DFT results

Au3Pd2In in P-6m2 by HSE06 => density of states within about 0.2 eV of the Fermi level 0.269 states/eV per atom
KBr3 in P-1 by PET-OMAD-S (machine-learned potential) => formation energy -1.0 eV/atom
MnPd2PtO6 in Cmmm, +0.75% biaxial strain in the (001) plane by r2SCAN => lowest optical phonon at the zone centre (negative if imaginary) 116.2 cm⁻¹
FeCuC5N6O in I4mm by DSH => calculated band gap 6.5 eV
ordered BaAl0.5Ga1.5Se4 in Pm by PBEsol => static dielectric constant 10
FeRh2Sb in I4/mmm by r2SCAN => density of states within about 0.2 eV of the Fermi level 0.531 states/eV per atom, mean Fermi velocity 4.211 10⁵ m/s, spin polarisation near the Fermi level -42.61 %, largest spin moment on one atom 3.223 μB
CsClF6 in R-3m by PBEsol => formation energy -1.3 eV/atom
CuIr2 in P-3m1 by r2SCAN => resistivity from phonons at 300 K (in the basal plane) 6.655 μΩ cm, resistivity from phonons at 300 K (along c) 5.479 μΩ cm, electron-phonon coupling constant λ 0.285, electrons' mean free path at 300 K 10.35 nm